Calculated properties

Compound  Symmetry  Method  Result
Be3ZnTe4  P-43m  r2SCAN  work of adhesion Wad on Ag(111) (r2SCAN) 0.45 J/m^2; wetting ratio Wad/2γ with Ag(111) (r²SCAN) 0.25
MgBa2Ge2O7  P-42_1m  r2SCAN  work of adhesion Wad on Ag(111) (r2SCAN) 0.18 J/m^2; γ_int with Ag(111) (r2SCAN) 1.60 J/m^2; wetting ratio Wad/2γ with Ag(111) (r²SCAN) 0.10